{"formula": "SiF4 adsorbed on bare Mo(110)", "case": "coverage 0.89 per nm², intact", "xc": "r²SCAN+rVV10", "remark": "at best metastable, as a reacted form is lower in r2SCAN+rVV10", "shortest adsorbate–surface F–Mo distance [Å]": 2.19, "largest change in d(Si–F) from the free to the adsorbed molecule [Å]": 0.176}